First-principles data

compound; functional; remark; single-path rate of place exchange between adatom and surface atom at 25 °C [s⁻¹]; single-path rate of place exchange between adatom and surface atom at 100 °C [s⁻¹]; single-path rate of place exchange between adatom and surface atom at 250 °C [s⁻¹]; single-path rate of place exchange between adatom and surface atom at 400 °C [s⁻¹]
single Co adatom on Cu(100) with Mn in a quarter of its top layer; transition-state theory on PBEsol; "not checked against measurements; a lower route may have been missed; the added element's arrangement is assumed; the prefactor is assumed, and may be tenfold off"; 0.0095; 8.4; 19000; 1.4e+06